{"compound": "MgYAuCu", "space_group": "No. 216", "method": "DFT (PBEsol)", "frequency of the lowest Γ-point optical mode (negative values denote imaginary frequencies) [1/cm]": 70.92, "conduction-electron mean free path at room temperature [nm]": 4.193}
{"compound": "TiV2Sb", "space_group": "No. 131", "method": "DFT (PBEsol)", "frequency of the lowest Γ-point optical mode (negative values denote imaginary frequencies) [1/cm]": 87.50}
{"compound": "BaSr2O3", "space_group": "No. 71", "method": "rigid-ion Morse (force field)", "frequency of the lowest Γ-point optical mode (negative values denote imaginary frequencies) [1/cm]": -95.19}
{"compound": "Be2Si2N3Sb", "space_group": "C2", "method": "PET-OMAD-S (machine-learned potential)", "frequency of the lowest Γ-point optical mode (negative values denote imaginary frequencies) [1/cm]": 122.5}
{"compound": "Cs2SeF2Cl4", "space_group": "No. 139", "system": "under uniaxial strain of +2.25% in the [110] direction, other dimensions fixed", "method": "HSE06 hybrid DFT", "frequency of the lowest Γ-point optical mode (negative values denote imaginary frequencies) [1/cm]": -29.10}
{"compound": "nickel ditelluride", "space_group": "No. 58", "method": "DFT-LDA", "frequency of the lowest Γ-point optical mode (negative values denote imaginary frequencies) [1/cm]": 67.36}
{"compound": "NaInO2", "space_group": "P63/mmc", "system": "on the lattice of NaYO2", "method": "DFT (PBEsol)", "frequency of the lowest Γ-point optical mode (negative values denote imaginary frequencies) [1/cm]": 26.73, "ε_∞ (isotropic average)": 4.226, "n_∞ (orientational average)": 2.056}
{"compound": "Ga4P2AsSb", "space_group": "P3m1", "method": "GFN1-xTB (tight binding)", "frequency of the lowest Γ-point optical mode (negative values denote imaginary frequencies) [1/cm]": 31.00}
{"compound": "MgZrN2", "space_group": "No. 166", "system": "P = 15 GPa", "method": "r2SCAN meta-GGA", "frequency of the lowest Γ-point optical mode (negative values denote imaginary frequencies) [1/cm]": 200.8, "κ_l,avg (300 K) [W/(m K)]": 29.68, "phonon thermal conductivity κ_ph in the plane normal to c at room temperature [W/(m K)]": 33.21, "κ_L along the c axis at room temperature [W/(m K)]": 22.62, "direction-averaged lattice contribution to the thermal conductivity at room temperature with every element isotopically pure [W/(m K)]": 31.55}
{"compound": "Cs2TlCl5", "space_group": "I4mm", "method": "DFT (PBEsol)", "frequency of the lowest Γ-point optical mode (negative values denote imaginary frequencies) [1/cm]": 20.28, "ε_∞ (isotropic average)": 2.948, "n_∞ (orientational average)": 1.717}
{"compound": "LiYOS", "space_group": "No. 129", "method": "PET-MAD-S 1.6+D3(BJ) (machine-learned potential)", "frequency of the lowest Γ-point optical mode (negative values denote imaginary frequencies) [1/cm]": 70.75, "κ_l,avg (300 K) [W/(m K)]": 11.51, "phonon thermal conductivity κ_ph in the plane normal to c at room temperature [W/(m K)]": 14.80, "κ_L along the c axis at room temperature [W/(m K)]": 4.928, "direction-averaged lattice contribution to the thermal conductivity at room temperature with every element isotopically pure [W/(m K)]": 11.83}
{"compound": "ZrVC", "space_group": "No. 12", "method": "PET-OMAD-S (machine-learned potential)", "frequency of the lowest Γ-point optical mode (negative values denote imaginary frequencies) [1/cm]": 157.8}
{"compound": "Y2ScGaN4", "space_group": "No. 47", "system": "cell parameters taken from Y2ScInN4", "method": "HSE06 hybrid DFT", "frequency of the lowest Γ-point optical mode (negative values denote imaginary frequencies) [1/cm]": -236.8}
{"compound": "BaCdOSe", "space_group": "No. 186", "system": "under biaxial strain of +1.5% in the (0001) plane, other dimensions fixed", "method": "r2SCAN meta-GGA", "frequency of the lowest Γ-point optical mode (negative values denote imaginary frequencies) [1/cm]": 38.72, "ε_∞ (isotropic average)": 4.935, "n_∞ (orientational average)": 2.221, "birefringence n_∥ − n_⊥ relative to the optic axis": -0.231}
{"compound": "LiYS2", "space_group": "No. 141", "system": "under biaxial strain of +1.6% in the (001) plane, other dimensions fixed", "method": "r2SCAN meta-GGA", "frequency of the lowest Γ-point optical mode (negative values denote imaginary frequencies) [1/cm]": 105.3, "ε_∞ (isotropic average)": 5.358, "n_∞ (orientational average)": 2.315, "birefringence n_∥ − n_⊥ relative to the optic axis": -0.033}
{"compound": "NaClF6", "space_group": "No. 148", "method": "DFT-LDA", "remark": "doubtful: it relaxed to a cell whose proportions differ from the given one's by over 8%", "frequency of the lowest Γ-point optical mode (negative values denote imaginary frequencies) [1/cm]": 54.57}
{"compound": "Ru3RhAl4", "space_group": "No. 65", "method": "DFT (PBEsol)", "frequency of the lowest Γ-point optical mode (negative values denote imaginary frequencies) [1/cm]": 120.5, "λ": 0.320, "conduction-electron mean free path at room temperature [nm]": 9.468}
{"compound": "Mg2Si2PSbAs2", "space_group": "No. 5", "system": "(001)-plane biaxial strain: -3%", "method": "DFT (PBEsol)", "frequency of the lowest Γ-point optical mode (negative values denote imaginary frequencies) [1/cm]": 57.44}
{"compound": "W2Ta", "space_group": "No. 63", "system": "cell parameters taken from W2Mo", "method": "DFT (PBEsol)", "frequency of the lowest Γ-point optical mode (negative values denote imaginary frequencies) [1/cm]": 127.9}
{"compound": "C15 NbCr2", "system": "under uniaxial strain of +1.6% in the [001] direction, other dimensions fixed", "method": "PET-OMat-S (machine-learned potential)", "frequency of the lowest Γ-point optical mode (negative values denote imaginary frequencies) [1/cm]": 183.1}
{"compound": "BaSnTe2", "space_group": "No. 166", "method": "PET-MAD-S 1.6 (machine-learned potential)", "frequency of the lowest Γ-point optical mode (negative values denote imaginary frequencies) [1/cm]": 41.14}
{"compound": "CsCaN3O6", "space_group": "No. 146", "method": "r2SCAN meta-GGA", "frequency of the lowest Γ-point optical mode (negative values denote imaginary frequencies) [1/cm]": 71.21, "ε_∞ (isotropic average)": 2.497, "n_∞ (orientational average)": 1.580, "birefringence n_∥ − n_⊥ relative to the optic axis": 0.014}
{"compound": "ZrHfS3Te", "space_group": "No. 156", "system": "(0001)-plane biaxial strain: +1%", "method": "r2SCAN+rVV10", "frequency of the lowest Γ-point optical mode (negative values denote imaginary frequencies) [1/cm]": 18.58}
{"compound": "Te2Se", "space_group": "No. 186", "system": "uniaxial strain ε = +1% along [1-100]", "method": "r2SCAN+D3(BJ)", "frequency of the lowest Γ-point optical mode (negative values denote imaginary frequencies) [1/cm]": 19.94}